{"compound": "LiHgVO4", "space_group": "Cmcm", "method": "HSE06", "calculated energy gap [eV]": 3.09}
{"compound": "ZnFeGaO4", "space_group": "Imma", "method": "r2SCAN", "largest atomic magnetic moment [μ_B]": 3.93, "magnetisation μ0M [T]": 0.00, "FM stabilisation energy against the most favourable competing order [meV per magnetic atom]": -20}
{"compound": "Cs4Rb2O", "space_group": "P21/m", "method": "r2SCAN, from the optical spectrum", "conduction-electron plasma energy [eV]": 1.49}
{"compound": "CuIn5S8", "space_group": "F-43m", "system": "temperature: 300", "method": "Boltzmann equation in r2SCAN+rVV10", "r2SCAN BTE lattice thermal conductivity at 300 K, averaged over x, y and z [W/mK]": 4.26, "minimum principal component of κph(300 K) from the BTE at the r²SCAN level [W/mK]": 4.26, "κL anisotropy (max/min) at 300 K from the r²SCAN phonon BTE": 1.00, "r2SCAN+vdW average phonon linewidth-to-frequency ratio at 300 K [%]": 2.4}